Q: What does LDA give for a freestanding sheet of WSeTe (double layer, 180° relative rotation, Se facing a hollow of the other layer) (remark: doubtful)?
A: The electron affinity (EA) is 3.45 eV.

Q: What does PBEsol give for ordered Sn0.25Si0.5Ge0.25O2 (#115) (2:2 superlattice)?
A: The formation energy is -2.12 eV atom⁻¹.

Q: What does EAM (force field) give for NiPtFe2 (#123)?
A: The Voigt–Reuss–Hill shear modulus is 41.85 GPa, the Young's modulus (Voigt–Reuss–Hill average) is 116.2 GPa, the second-order elastic constant C11 is 184.0 GPa, the second-order elastic constant C12 is 168.5 GPa, the second-order elastic constant C13 is 161.1 GPa and the second-order elastic constant C33 is 212.9 GPa.

Task: estimate the PBE result for GaAlIn2Sc2N6 (#25) (1:1 superlattice).
Answer: volume 11.3 A^3/atom